crystal, space group, system, theory, atomic volume [Å³/atom]
TiRh7, Fm-3m, -2% biaxial strain in the (110) plane, HSE06, 13